DFT results

[r²SCAN] beta-trisilicon tetranitride, Rh interstitial (Rhᵢ), spin-polarized, total moment 0 μB at charge state -1 and 1 μB at charge state -2 (remark: one charge is never the lowest (negative U); from an extrapolated curve; such barriers missed their lab check, and real ones can be far lower): electron capture barrier from Marcus theory (initial charge state -1) = 0.13 eV
[r²SCAN] monoclinic HfO2 [P21/c], Cu on Hf's site, net spin 2 μB at charge -1 and 1 μB at charge -2, in a metastable form at charge -1 (remark: one vibration describes it poorly; from an extrapolated curve; such barriers missed their lab check, and real ones can be far lower): electron capture barrier from Marcus theory (initial charge state -1) = 0.86 eV
[DD-r2SCAN] elemental silicon, Sn-vacancy pair (SnSi–VSi), spin-polarized, total moment 1 μB at charge state +1 and 2 μB at charge state 0 (remark: it has rearranged away from the named sites; the spin is unsure; such barriers missed their lab check, and real ones can be far lower): Marcus-theory energy barrier to hole capture, initial charge 0 = 0.22 eV